DFT results

crystal  system  theory  remark  in-plane surface stress τ in the direction of the 5.20 Å cell vector (positive in tension) [N/m]  surface stress perpendicular to the 5.20 Å cell edge (tensile positive) [N/m]  shear surface stress along the 5.20 Å cell edge (absolute value) [N/m]
a free-standing (100) film of 8 cation layers cut from tetragonal (P42/nmc) ZrO2  indexed on a 3.6 × 3.6 × 5.2 Å cell, with 3 HF taken up on each face per 37 Å² cell  r2SCAN+rVV10  not checked against measurements; it may have no barrier to the lower form; only metastable  -1.61  -1.92  0.35